Calculated properties

Within DFT (LDA), Co4Se5S3 (R3) (remark: doubtful: it includes the strain energy of another functional's geometry) is found to have an energy of mixing from CoS2 and CoSe2 in the Pa-3 structure of -1.041 meV/atom.